At the rev-vdW-DF2 level, SiSe2 (I-42d) shows a calculated smallest direct gap of 2.298 eV.
According to DFT-PBEsol, orthorhombic Na3Ba2SrAsSb2 (Amm2, #38) has a heat of formation of -0.86 eV atom⁻¹.
According to SOGGA11, CrCo (Pnma) (at 20 GPa) has a mean density of states in a window of roughly ±0.2 eV centred on EF of 1.206 states/eV per atom.
According to DFT-r2SCAN, trigonal Sn5ZnSe3Te3 (P3m1, #156) (on the lattice of Cd5ZnSe3Te3) has a mean density of states in a window of roughly ±0.4 eV centred on EF of 0.303 states/eV per atom.
At the DFT (LDA) level, orthorhombic PbSnSeTe (Amm2, #38) shows an average volume per atom of 28.8 Å3/atom.
According to DFT-r2SCAN, orthorhombic GaAl2N3 (Imm2, #44) (remark: doubtful) has a directionally averaged hole effective mass (harmonic mean) of 0.605 m0.
According to PET-OMAD-S (machine-learned potential), tetragonal Ag3TlGa2Te6 (I-4, #82) has a bulk modulus of 45 GPa.
According to HSE06+D3(BJ), triclinic CH8N4O4Te (P-1, #2) (+2% biaxial strain in the (100) plane) has a calculated energy band gap of 4.49 eV.